Computed values

Q: What does r²SCAN give for GaNaGeO4 [Pna21]?
A: The density is 3.83 g/cm³, the energy above competing phases is -8 meV/atom and the cohesive energy is 4.73 eV/atom.

Q: What does HSE give for TiLa2O5 [Pnma]?
A: The magnetic moment is 0.0 μB per atom.

Q: What does r2SCAN+D4 give for a (023) slab of GaGe2Si15Te2 [Cmc21] (remark: may be polar)?
A: The surface energy is 1.4 J/m².

Task: estimate the the study of adsorption in HSE06+D4 (starting from r2SCAN's structures) result for a (111) slab of copper [Fm-3m].
Answer: adsorption energy of H by HSE06+D4 -0.34 eV, adsorption energy of CO by HSE06+D4 -0.87 eV and adsorption energy of H less that of CO by HSE06+D4 0.53 eV

Task: estimate the r²SCAN result for a (100) slab of PdMgTe [F-43m].
Answer: adsorption energy of whole H2 in r2SCAN -0.14 eV

Q: What does r2SCAN+rVV10 give for BiRh4TiSc3Te3 [P-43m]?
A: The magnetic moment is 0.0 μB per atom.

Task: estimate the HSE result for InYSe2 [R-3m].
Answer: calculated least direct gap 2.06 eV

Task: estimate the r²SCAN result for a (010) slab of LaSeO3F [P21/c].
Answer: surface energy 0.5 J/m²

Q: What does r²SCAN give for a (0001) slab of BiSbSiO6 [P312] (remark: may be polar)?
A: The surface energy is 2.5 J/m².

Q: What does r²SCAN give for GaTc3Tb2 [R-3m]?
A: The shear modulus is 50 GPa and the Young's modulus is 135 GPa.

Task: estimate the r2SCAN+rVV10 result for Pd9Zr3K2P7 [P-6].
Answer: formation energy -0.8 eV per atom

Task: estimate the r²SCAN result for Cu3S2 [R32].
Answer: density 5.60 g/cm³, energy above competing phases 46 meV/atom, cohesive energy 3.74 eV/atom and states at Fermi level 0.54 per eV per atom

Q: What does r²SCAN give for Zn2Co7 [C2/m]?
A: The magnetic moment is 1.4 μB per atom.

Q: What does r²SCAN give for a (121) slab of CaBaSiO4 [Pnma] (remark: perhaps lowered by a distortion)?
A: The surface energy is 1.0 J/m².

Q: What does r2SCAN+rVV10 give for LiGeSi2As3 [Pnma]?
A: The volume is 23 Å³ per atom.

Task: estimate the r²SCAN result for Ru3Hf [Cmcm].
Answer: mean surface energy of the equilibrium shape 2.12 J/m², flatness of the equilibrium shape 1.23, elongation of the equilibrium shape 1.02, sphericity of the equilibrium shape 0.94 and formation energy of a 5 nm particle 0.190 eV per atom